Simulation summary

[PBEsol] vanadium disilicide [I4/mmm]: N(E) within ~0.2 eV of EF = 0.404 states/eV per atom, mean Fermi speed = 5.028 10⁵ m/s, relative energy vs. the P6422 polymorph = 67.40 meV/atom
[PBEsol] AlAg [C2/m], on the lattice of AlCu: N(E) within ~0.2 eV of EF = 0.173 states/eV per atom